Q: What does DFT-PBE give for HgInS (P4/mmm, no. 123)?
A: The E_f is 0.12 eV per atom.